Calculated properties

crystal  space group  functional  volume [Å³ per atom]
ZnZrI6  R3  PET-OMat-S+D3(BJ) (machine-learned potential)  36.4